First-principles data

Within r²SCAN+rVV10, a surface O atom (bonded to 3 Ti; 0.1 Å below the adsorbate-free surface's top heavy atom) beside reacted NH2 (turned into NH3 (with H from the slab, with no bond to the surface)) on TiN(111) with a complete O monolayer at the would-be N positions and 1/3 ML of H bound to O (adsorption density 1.08 nm⁻²) (remark: an idealized termination; other products may be lower) is found to have a shortest O-Ti bond distance of 1.96 Å and a length of the longest oxygen–titanium bond of 1.97 Å.